Computed values

Q: What does DFT-HSE06 give for Mg14HgCdO16 [P4/mmm]?
A: The E_f is -2.44 eV/atom.

Task: estimate the r2SCAN0 result for Ag8Bi7VF32 [I4/mmm].
Answer: E_f -2.23 eV/atom